| Compound | Case | Functional | Bond length d(Zn–N) to the ligand's ring donor atom [Å] | Minimum Zn–O(H2O) bond distance [Å] | d_max(Zn–OH2) [Å] |
|---|---|---|---|---|---|
| Zn(C7H6N2)(H2O)5²⁺ (aq) | octahedral, singlet, ligand bound by 1 ring N, protonated at ring N; ligand, in any protonation state: benzimidazole | B3LYP-D4/C-PCM with no outer waters | 2.053 | 2.156 | 2.167 |